Calculated properties

Ca2Pt4SbSi3 (space group No. 115) was studied in r2SCAN, where its bare intraband plasma frequency ħω_p equals 4.68 eV, its lowest bare plasma energy over all polarisations equals 1.90 eV, its lowest plasmon energy equals 16.57 eV, its localized surface plasmon resonance quality factor −ε1/ε2 at 633 nm equals 0.74, its solar absorptance of an opaque sample equals 36 % and its luminous transmittance of a 10 nm thick film equals 35 %.